surface reaction CH$_2$C(C)CH(ads) + O(ads) → CH$_2$C(C)C(ads) + OH(ads) on Ru(0001) by RPBE//rev-vdW-DF2 (remark: not checked against measurements) -> Δ$_r$E for separately adsorbed species 1.00 eV